Relaxed structures from a DFT study of TiCpCl3 adsorbed on Al-terminated γ-TiAl(110) precovered with 6.6 H per nm²

They can include metastable forms and reference structures, such as a clean host or a free molecule. Learned potentials proposed many of the starting structures, and made any amorphous part.

A slab (Al48C5Cl3H14Ti37, net moment 1.5 μB), relaxed in rev-vdW-DF2 with the first 48 atoms held:
107
Lattice="12.1905 0 0 -4.0635 11.2331 0 0 0 27.5" pbc="T T F"
Al 0 1.404 6
Al 4.064 1.404 6
Al 8.127 1.404 6
Al 0 4.212 6
Al 4.064 4.212 6
Al 8.127 4.212 6
Al 0 7.021 6
Al 4.064 7.021 6
Al 8.127 7.021 6
Al 0 9.829 6
Al 4.064 9.829 6
Al 8.127 9.829 6
Ti 2.032 0 7.404
Ti 6.095 0 7.404
Ti 10.159 0 7.404
Ti 2.032 2.808 7.404
Ti 6.095 2.808 7.404
Ti 10.159 2.808 7.404
Ti -2.032 5.617 7.404
Ti 2.032 5.617 7.404
Ti 6.095 5.617 7.404
Ti -2.032 8.425 7.404
Ti 2.032 8.425 7.404
Ti 6.095 8.425 7.404
Al 0 1.404 8.808
Al 4.064 1.404 8.808
Al 8.127 1.404 8.808
Al 0 4.212 8.808
Al 4.064 4.212 8.808
Al 8.127 4.212 8.808
Al 0 7.021 8.808
Al 4.064 7.021 8.808
Al 8.127 7.021 8.808
Al 0 9.829 8.808
Al 4.064 9.829 8.808
Al 8.127 9.829 8.808
Ti 2.032 0 10.212
Ti 6.095 0 10.212
Ti 10.159 0 10.212
Ti 2.032 2.808 10.212
Ti 6.095 2.808 10.212
Ti 10.159 2.808 10.212
Ti -2.032 5.617 10.212
Ti 2.032 5.617 10.212
Ti 6.095 5.617 10.212
Ti -2.032 8.425 10.212
Ti 2.032 8.425 10.212
Ti 6.095 8.425 10.212
Al 4.095 1.415 11.591
Al 8.097 1.401 11.594
Al 4.117 4.224 11.63
Al 8.095 4.22 11.595
Al -0.029 6.966 11.62
Al 4.067 7.024 11.608
Al 8.15 7.069 11.601
Al 0.022 9.804 11.585
Al 4.032 9.808 11.602
Al 8.135 9.877 11.642
Al -0.005 1.411 11.673
Al -0.01 4.178 11.658
Ti 6.161 5.722 13.021
Ti 1.967 8.31 13.029
Ti -1.972 8.468 13.049
Ti 6.1 8.496 13.041
Ti 2.026 11.22 13.003
Ti 2.202 0.034 13.092
Ti 9.976 0.027 13.126
Ti 2.197 2.8 13.105
Ti 6.13 2.804 13.088
Ti 9.942 2.785 13.125
Ti 2.089 5.545 13.079
Ti 10.041 5.56 13.065
Al -0.006 1.418 14.311
H 6.091 1.361 14.302
Al -0.033 4.119 14.3
Al -0.122 6.899 14.347
H 1.763 6.933 14.346
Al 4.076 7.042 14.277
H 6.355 7.104 14.334
Al 8.232 7.145 14.326
Al 0.171 9.766 14.341
Al 3.861 9.76 14.35
Al 8.145 9.947 14.295
H 2.345 1.418 14.419
H 2.482 4.194 14.405
H 9.767 4.196 14.384
H 5.71 9.83 14.371
H -1.666 9.851 14.358
Al 4.179 1.383 14.507
H 9.798 1.406 14.456
Al 4.319 4.277 14.495
Al 7.931 4.278 14.514
Al 7.973 1.384 14.638
Cl 4.373 1.158 16.74
Ti 5.712 3.361 16.848
Cl 7.969 4.616 16.761
Cl 7.614 1.435 16.888
H 3.226 5.346 16.899
C 3.956 4.859 17.544
H 5.669 6.302 17.57
C 5.216 5.385 17.939
H 2.898 2.992 18.14
C 3.761 3.643 18.242
C 5.789 4.491 18.887
C 4.895 3.406 19.063
H 6.757 4.606 19.367
H 5.053 2.539 19.702

A slab (Al48C5Cl3H14Ti37, net moment 1.6 μB), relaxed in rev-vdW-DF2 with the first 48 atoms held:
107
Lattice="12.1905 0 0 -4.0635 11.2331 0 0 0 27.5" pbc="T T F"
Al 0 1.404 6
Al 4.064 1.404 6
Al 8.127 1.404 6
Al 0 4.212 6
Al 4.064 4.212 6
Al 8.127 4.212 6
Al 0 7.021 6
Al 4.064 7.021 6
Al 8.127 7.021 6
Al 0 9.829 6
Al 4.064 9.829 6
Al 8.127 9.829 6
Ti 2.032 0 7.404
Ti 6.095 0 7.404
Ti 10.159 0 7.404
Ti 2.032 2.808 7.404
Ti 6.095 2.808 7.404
Ti 10.159 2.808 7.404
Ti -2.032 5.617 7.404
Ti 2.032 5.617 7.404
Ti 6.095 5.617 7.404
Ti -2.032 8.425 7.404
Ti 2.032 8.425 7.404
Ti 6.095 8.425 7.404
Al 0 1.404 8.808
Al 4.064 1.404 8.808
Al 8.127 1.404 8.808
Al 0 4.212 8.808
Al 4.064 4.212 8.808
Al 8.127 4.212 8.808
Al 0 7.021 8.808
Al 4.064 7.021 8.808
Al 8.127 7.021 8.808
Al 0 9.829 8.808
Al 4.064 9.829 8.808
Al 8.127 9.829 8.808
Ti 2.032 0 10.212
Ti 6.095 0 10.212
Ti 10.159 0 10.212
Ti 2.032 2.808 10.212
Ti 6.095 2.808 10.212
Ti 10.159 2.808 10.212
Ti -2.032 5.617 10.212
Ti 2.032 5.617 10.212
Ti 6.095 5.617 10.212
Ti -2.032 8.425 10.212
Ti 2.032 8.425 10.212
Ti 6.095 8.425 10.212
Al 4.1 1.407 11.588
Al 8.092 1.412 11.592
Al 4.114 4.211 11.618
Al 8.098 4.229 11.592
Al -0.011 6.955 11.621
Al 4.069 7.02 11.588
Al 8.137 7.083 11.6
Al 0.021 9.793 11.586
Al 4.03 9.821 11.59
Al -0.003 1.41 11.685
Al -0.012 4.174 11.67
Al 8.137 9.88 11.655
Ti 6.126 2.827 13.036
Ti 6.127 5.74 12.999
Ti 2.004 8.283 13.012
Ti 6.031 8.525 13.043
Ti 2.026 11.199 12.959
Ti 2.239 0.017 13.13
Ti 9.946 0.058 13.147
Ti 2.229 2.772 13.127
Ti 2.133 5.517 13.086
Ti 10.01 5.597 13.09
Ti -1.96 8.435 13.077
Ti 9.919 2.803 13.162
Al -0.004 1.416 14.313
Al -0.014 4.119 14.304
Al 0.031 6.861 14.32
H 2.218 6.932 14.333
Al 4.104 7.035 14.314
H 6.191 7.117 14.311
Al 8.114 7.185 14.293
Al 0.241 9.734 14.346
Al 8.13 9.947 14.296
H 2.572 1.404 14.421
H 2.546 4.175 14.409
H 9.693 4.233 14.408
H -1.901 7.007 14.357
H -1.579 9.814 14.386
Al 3.818 9.784 14.358
H 5.656 9.856 14.381
Al 4.405 1.355 14.547
H 9.573 1.422 14.459
Al 4.376 4.254 14.522
Al 7.863 4.302 14.523
Al 7.733 1.388 14.66
Cl 4.363 1.045 16.795
Cl 7.873 4.607 16.773
Ti 5.657 3.255 16.894
H 3.156 5.234 16.879
Cl 7.593 1.427 16.952
C 3.878 4.755 17.538
H 5.577 6.213 17.594
C 5.124 5.294 17.959
H 2.826 2.88 18.118
C 3.68 3.539 18.237
C 5.686 4.409 18.921
C 4.798 3.317 19.084
H 6.645 4.533 19.418
H 4.95 2.455 19.729

A slab (Al48C5Cl3H14Ti37, net moment 1.6 μB), relaxed in rev-vdW-DF2 with the first 48 atoms held:
107
Lattice="12.1905 0 0 -4.0635 11.2331 0 0 0 27.5" pbc="T T F"
Al 0 1.404 6
Al 4.064 1.404 6
Al 8.127 1.404 6
Al 0 4.212 6
Al 4.064 4.212 6
Al 8.127 4.212 6
Al 0 7.021 6
Al 4.064 7.021 6
Al 8.127 7.021 6
Al 0 9.829 6
Al 4.064 9.829 6
Al 8.127 9.829 6
Ti 2.032 0 7.404
Ti 6.095 0 7.404
Ti 10.159 0 7.404
Ti 2.032 2.808 7.404
Ti 6.095 2.808 7.404
Ti 10.159 2.808 7.404
Ti -2.032 5.617 7.404
Ti 2.032 5.617 7.404
Ti 6.095 5.617 7.404
Ti -2.032 8.425 7.404
Ti 2.032 8.425 7.404
Ti 6.095 8.425 7.404
Al 0 1.404 8.808
Al 4.064 1.404 8.808
Al 8.127 1.404 8.808
Al 0 4.212 8.808
Al 4.064 4.212 8.808
Al 8.127 4.212 8.808
Al 0 7.021 8.808
Al 4.064 7.021 8.808
Al 8.127 7.021 8.808
Al 0 9.829 8.808
Al 4.064 9.829 8.808
Al 8.127 9.829 8.808
Ti 2.032 0 10.212
Ti 6.095 0 10.212
Ti 10.159 0 10.212
Ti 2.032 2.808 10.212
Ti 6.095 2.808 10.212
Ti 10.159 2.808 10.212
Ti -2.032 5.617 10.212
Ti 2.032 5.617 10.212
Ti 6.095 5.617 10.212
Ti -2.032 8.425 10.212
Ti 2.032 8.425 10.212
Ti 6.095 8.425 10.212
Al 4.1 1.407 11.588
Al 8.092 1.412 11.592
Al 4.114 4.211 11.617
Al 8.098 4.229 11.592
Al -0.011 6.955 11.621
Al 4.068 7.02 11.588
Al 8.137 7.083 11.6
Al 0.021 9.793 11.587
Al 4.03 9.821 11.59
Al -0.004 1.41 11.685
Al -0.012 4.174 11.67
Al 8.137 9.88 11.655
Ti 6.125 2.827 13.036
Ti 6.127 5.741 12.999
Ti 2.004 8.284 13.012
Ti 6.03 8.525 13.043
Ti 2.026 11.2 12.959
Ti 2.239 0.018 13.13
Ti 9.946 0.059 13.147
Ti 2.229 2.772 13.126
Ti 2.132 5.518 13.085
Ti 10.01 5.597 13.09
Ti -1.96 8.435 13.077
Ti 9.919 2.803 13.162
Al -0.004 1.417 14.313
Al -0.014 4.119 14.304
Al 0.03 6.862 14.321
H 2.216 6.932 14.332
Al 4.103 7.035 14.313
H 6.19 7.117 14.311
Al 8.114 7.186 14.293
Al 0.241 9.735 14.346
Al 8.13 9.947 14.296
H 2.571 1.405 14.421
H 2.544 4.175 14.407
H 9.692 4.234 14.408
H -1.901 7.007 14.357
H -1.579 9.814 14.386
Al 3.818 9.784 14.359
H 5.655 9.856 14.381
Al 4.405 1.356 14.548
H 9.573 1.423 14.459
Al 4.374 4.254 14.52
Al 7.863 4.303 14.522
Al 7.733 1.389 14.661
Cl 4.362 1.053 16.798
Cl 7.871 4.613 16.771
Ti 5.654 3.263 16.895
H 3.113 5.187 16.862
Cl 7.591 1.433 16.952
C 3.852 4.739 17.523
H 5.523 6.231 17.528
C 5.092 5.312 17.918
H 2.843 2.859 18.162
C 3.685 3.537 18.254
C 5.68 4.463 18.896
C 4.816 3.356 19.094
H 6.64 4.618 19.381
H 4.991 2.514 19.759

A slab (Al48C5Cl3H14Ti37, net moment 1.5 μB), relaxed in rev-vdW-DF2 with the first 48 atoms held:
107
Lattice="12.1905 0 0 -4.0635 11.2331 0 0 0 27.5" pbc="T T F"
Al 0 1.404 6
Al 4.064 1.404 6
Al 8.127 1.404 6
Al 0 4.212 6
Al 4.064 4.212 6
Al 8.127 4.212 6
Al 0 7.021 6
Al 4.064 7.021 6
Al 8.127 7.021 6
Al 0 9.829 6
Al 4.064 9.829 6
Al 8.127 9.829 6
Ti 2.032 0 7.404
Ti 6.095 0 7.404
Ti 10.159 0 7.404
Ti 2.032 2.808 7.404
Ti 6.095 2.808 7.404
Ti 10.159 2.808 7.404
Ti -2.032 5.617 7.404
Ti 2.032 5.617 7.404
Ti 6.095 5.617 7.404
Ti -2.032 8.425 7.404
Ti 2.032 8.425 7.404
Ti 6.095 8.425 7.404
Al 0 1.404 8.808
Al 4.064 1.404 8.808
Al 8.127 1.404 8.808
Al 0 4.212 8.808
Al 4.064 4.212 8.808
Al 8.127 4.212 8.808
Al 0 7.021 8.808
Al 4.064 7.021 8.808
Al 8.127 7.021 8.808
Al 0 9.829 8.808
Al 4.064 9.829 8.808
Al 8.127 9.829 8.808
Ti 2.032 0 10.212
Ti 6.095 0 10.212
Ti 10.159 0 10.212
Ti 2.032 2.808 10.212
Ti 6.095 2.808 10.212
Ti 10.159 2.808 10.212
Ti -2.032 5.617 10.212
Ti 2.032 5.617 10.212
Ti 6.095 5.617 10.212
Ti -2.032 8.425 10.212
Ti 2.032 8.425 10.212
Ti 6.095 8.425 10.212
Al 4.094 1.415 11.591
Al 8.097 1.401 11.594
Al 4.116 4.224 11.629
Al 8.095 4.22 11.595
Al -0.029 6.966 11.62
Al 4.066 7.024 11.608
Al 8.15 7.069 11.601
Al 0.022 9.804 11.585
Al 4.032 9.808 11.602
Al 8.135 9.878 11.642
Al -0.006 1.411 11.673
Al -0.011 4.178 11.658
Ti 6.16 5.722 13.019
Ti 1.967 8.31 13.029
Ti -1.972 8.468 13.049
Ti 6.099 8.496 13.04
Ti 2.026 11.221 13.003
Ti 2.202 0.034 13.092
Ti 9.976 0.028 13.126
Ti 2.197 2.8 13.104
Ti 6.129 2.804 13.087
Ti 9.941 2.787 13.127
Ti 2.09 5.545 13.078
Ti 10.04 5.561 13.067
Al -0.006 1.419 14.311
H 6.091 1.362 14.302
Al -0.033 4.119 14.3
Al -0.122 6.899 14.347
H 1.763 6.933 14.344
Al 4.075 7.042 14.277
H 6.354 7.104 14.333
Al 8.23 7.147 14.326
Al 0.172 9.766 14.341
Al 3.861 9.76 14.35
Al 8.144 9.948 14.295
H 2.346 1.418 14.419
H 2.483 4.193 14.402
H 9.762 4.197 14.386
H 5.709 9.831 14.37
H -1.666 9.851 14.358
Al 4.179 1.383 14.508
H 9.798 1.407 14.457
Al 4.319 4.276 14.492
Al 7.927 4.279 14.514
Al 7.973 1.385 14.639
Cl 4.371 1.158 16.743
Ti 5.699 3.364 16.848
Cl 7.955 4.621 16.763
Cl 7.611 1.438 16.888
H 3.163 5.285 16.861
C 3.91 4.834 17.512
H 5.588 6.32 17.488
C 5.16 5.402 17.885
H 2.902 2.96 18.17
C 3.749 3.634 18.247
C 5.757 4.552 18.857
C 4.893 3.449 19.068
H 6.723 4.705 19.33
H 5.074 2.607 19.733

A slab (Al48C5Cl3H14Ti37, net moment 1.3 μB), relaxed in rev-vdW-DF2 with the first 48 atoms held:
107
Lattice="12.1905 0 0 -4.0635 11.2331 0 0 0 27.5" pbc="T T F"
Al 0 1.404 6
Al 4.064 1.404 6
Al 8.127 1.404 6
Al 0 4.212 6
Al 4.064 4.212 6
Al 8.127 4.212 6
Al 0 7.021 6
Al 4.064 7.021 6
Al 8.127 7.021 6
Al 0 9.829 6
Al 4.064 9.829 6
Al 8.127 9.829 6
Ti 2.032 0 7.404
Ti 6.095 0 7.404
Ti 10.159 0 7.404
Ti 2.032 2.808 7.404
Ti 6.095 2.808 7.404
Ti 10.159 2.808 7.404
Ti -2.032 5.617 7.404
Ti 2.032 5.617 7.404
Ti 6.095 5.617 7.404
Ti -2.032 8.425 7.404
Ti 2.032 8.425 7.404
Ti 6.095 8.425 7.404
Al 0 1.404 8.808
Al 4.064 1.404 8.808
Al 8.127 1.404 8.808
Al 0 4.212 8.808
Al 4.064 4.212 8.808
Al 8.127 4.212 8.808
Al 0 7.021 8.808
Al 4.064 7.021 8.808
Al 8.127 7.021 8.808
Al 0 9.829 8.808
Al 4.064 9.829 8.808
Al 8.127 9.829 8.808
Ti 2.032 0 10.212
Ti 6.095 0 10.212
Ti 10.159 0 10.212
Ti 2.032 2.808 10.212
Ti 6.095 2.808 10.212
Ti 10.159 2.808 10.212
Ti -2.032 5.617 10.212
Ti 2.032 5.617 10.212
Ti 6.095 5.617 10.212
Ti -2.032 8.425 10.212
Ti 2.032 8.425 10.212
Ti 6.095 8.425 10.212
Al -0.019 1.365 11.617
Al 4.062 1.395 11.603
Al 8.148 1.457 11.627
Al 0.035 4.197 11.594
Al 4.027 4.203 11.6
Al 0.027 7.027 11.596
Al 4.041 7.023 11.592
Al 0.031 9.84 11.605
Al 8.117 9.789 11.643
Al 4.041 9.857 11.592
Al 8.126 4.241 11.662
Al 8.124 7.011 11.672
Ti 6.136 0.104 13.035
Ti 2.023 2.716 13.013
Ti 2.048 5.64 13.046
Ti 2.049 8.43 13.035
Ti -2.024 11.157 13.041
Ti 5.993 2.879 13.087
Ti 10.257 2.857 13.079
Ti -1.846 5.628 13.113
Ti 5.891 5.624 13.132
Ti -1.891 8.389 13.107
Ti 5.939 8.406 13.083
Ti 6.038 11.207 13.063
H 1.855 1.326 14.32
Al 4.042 1.372 14.295
Al 8.217 1.526 14.348
Al 8.133 4.299 14.3
H 2.064 7.037 14.342
Al 8.118 7.002 14.313
Al 8.111 9.728 14.298
Al -0.072 1.306 14.353
H 6.313 1.486 14.351
Al 0.223 4.157 14.362
H 5.61 4.223 14.419
H 10.576 4.23 14.393
H -1.693 7.01 14.438
H 5.81 7.033 14.413
H -1.658 9.809 14.363
H 5.733 9.817 14.361
Al 0.189 9.876 14.354
Al 3.896 9.899 14.35
Al 0.14 7.023 14.523
Al 3.967 7.057 14.524
Al 3.778 4.171 14.56
Cl 4.004 7.407 16.843
Cl 3.564 4.015 16.922
Cl 0.345 6.791 16.911
Ti 2.386 5.933 17.926
H 1.485 3.827 19.899
H 4.131 4.341 19.89
C 1.944 4.813 19.912
C 3.339 5.084 19.929
C 1.26 6.063 19.914
H 0.182 6.204 19.903
C 3.521 6.486 19.929
H 4.476 7.004 19.894
C 2.239 7.101 19.913
H 2.043 8.17 19.892

A slab (Al48H9Ti36), relaxed in rev-vdW-DF2 with the first 48 atoms held:
93
Lattice="12.1905 0 0 -4.0635 11.2331 0 0 0 27.5" pbc="T T F"
Al 0 1.404 6
Al 4.064 1.404 6
Al 8.127 1.404 6
Al 0 4.212 6
Al 4.064 4.212 6
Al 8.127 4.212 6
Al 0 7.021 6
Al 4.064 7.021 6
Al 8.127 7.021 6
Al 0 9.829 6
Al 4.064 9.829 6
Al 8.127 9.829 6
Ti 2.032 0 7.404
Ti 6.095 0 7.404
Ti 10.159 0 7.404
Ti 2.032 2.808 7.404
Ti 6.095 2.808 7.404
Ti 10.159 2.808 7.404
Ti -2.032 5.617 7.404
Ti 2.032 5.617 7.404
Ti 6.095 5.617 7.404
Ti -2.032 8.425 7.404
Ti 2.032 8.425 7.404
Ti 6.095 8.425 7.404
Al 0 1.404 8.808
Al 4.064 1.404 8.808
Al 8.127 1.404 8.808
Al 0 4.212 8.808
Al 4.064 4.212 8.808
Al 8.127 4.212 8.808
Al 0 7.021 8.808
Al 4.064 7.021 8.808
Al 8.127 7.021 8.808
Al 0 9.829 8.808
Al 4.064 9.829 8.808
Al 8.127 9.829 8.808
Ti 2.032 0 10.212
Ti 6.095 0 10.212
Ti 10.159 0 10.212
Ti 2.032 2.808 10.212
Ti 6.095 2.808 10.212
Ti 10.159 2.808 10.212
Ti -2.032 5.617 10.212
Ti 2.032 5.617 10.212
Ti 6.095 5.617 10.212
Ti -2.032 8.425 10.212
Ti 2.032 8.425 10.212
Ti 6.095 8.425 10.212
Al 4.093 1.401 11.597
Al 8.098 1.407 11.596
Al -0.008 4.183 11.648
Al 4.094 4.221 11.601
Al 8.106 4.235 11.6
Al -0.004 6.979 11.619
Al 4.065 7.019 11.6
Al 8.136 7.064 11.618
Al 0.022 9.805 11.602
Al 4.032 9.822 11.598
Al 8.135 9.858 11.649
Al 0.001 1.404 11.662
Ti 6.106 2.839 12.999
Ti 6.108 5.714 13.039
Ti 2.014 8.325 13.043
Ti 2.025 11.2 12.999
Ti 2.175 0.001 13.1
Ti 10.031 0.025 13.087
Ti 2.164 2.783 13.09
Ti 10.021 2.807 13.096
Ti 2.079 5.551 13.058
Ti 10.075 5.611 13.083
Ti -1.966 8.432 13.084
Ti 6.027 8.489 13.053
Al 0.003 1.403 14.298
Al -0.001 4.132 14.296
Al 0.043 6.904 14.335
H 2.204 6.947 14.335
Al 4.09 7.019 14.342
H 6.194 7.101 14.336
Al 8.125 7.138 14.33
Al 8.13 9.906 14.296
H 2.484 1.398 14.381
Al 4.311 1.402 14.388
Al 7.887 1.406 14.389
H 9.71 1.41 14.374
H 2.441 4.192 14.36
Al 4.273 4.24 14.376
H 9.763 4.221 14.373
Al 7.929 4.264 14.387
H -1.846 7.01 14.362
H -1.615 9.816 14.373
Al 0.209 9.775 14.389
Al 3.868 9.802 14.374
H 5.709 9.852 14.36
